[r2SCAN+U] Cs4PuBr6 [Cmce, orthorhombic]: plutonium site moment = 5.59 μ_B
[DFT-r2SCAN] Zr4TiZn [Cmmm, orthorhombic]: titanium site moment = 1.59 μ_B, zinc site moment = -0.05 μ_B